{"formula": "filled skutterudite BaRu₄Sb₁₂", "case": "osmium incorporated on the ruthenium sublattice (Os_Ru), 1 in 8", "xc": "HSE12", "electronic DOS in a window of about ±0.4 eV centered on the Fermi energy [states/eV per atom]": 0.451}
{"formula": "YNi4Sb2", "sg": "P42/mnm", "case": "(100) surface, 7.4 Å film", "xc": "optB86b-vdW", "remark": "doubtful: it includes the strain energy of another functional's geometry", "surface formation energy [J m⁻²]": 1.53}
{"formula": "BaPt₂InSn", "sg": "P2₁/m", "case": "(010) surface, 4.7 Å film", "xc": "WC", "remark": "doubtful: it includes the strain energy of another functional's geometry", "surface formation energy [J m⁻²]": 0.88}
{"formula": "AgNiSO₄F", "sg": "P1̄", "xc": "MS-PBEl", "maximum local spin moment [Bohr magnetons]": 1.730}